Calculated properties

We ran the study of adsorption in HSE06 (starting from r2SCAN's structures) on the (010) surface of YPbSnGe (Cmcm) and found that its adsorption energy of O by HSE06 is 1.47 eV.

When Y2MgBe2Si2O10 (P21/c) is calculated with r2SCAN meta-GGA, the volume is 10.2 Å³/atom.

We ran r2SCAN+rVV10 on Cu2ReCl6 (P21/c) and found that its largest atomic moment is 1.72 μB, its magnetisation is 0.00 T and its lead of parallel spins over the best other order is -21 meV per magnetic atom.

When Sr3Te2Br2 (R-3m) is calculated with HSE06 hybrid DFT, the calculated band gap is 3.13 eV.